Calculated properties

triclinic AlGaBi2V4O16 (P1)
functional: LAK
remark: doubtful: it includes the strain energy of another functional's geometry
enthalpy of mixing ΔH_mix from the P-1 end members GaBiV2O8 and AlBiV2O8: 0.974 meV per atom

Sn3Se4 (R-3m), neutral Sn vacancy (site 1 of 2), 28-atom cell, Se-rich
functional: vdW-DF-C09
remark: doubtful: it includes the strain energy of another functional's geometry
defect formation enthalpy ΔH_f: -0.1 eV

tetragonal MgHfZn2 (P4/mmm)
functional: DFT (r2SCAN)
density of states within about 0.4 eV of the Fermi energy: 0.344 states/eV per atom

trigonal Hf3Rh2In3 (P31m), neutral hafnium on the rhodium site, 48-atom supercell
functional: hybrid DFT (HSE06)
density of states within about 0.4 eV of the Fermi energy: 0.404 states/eV per atom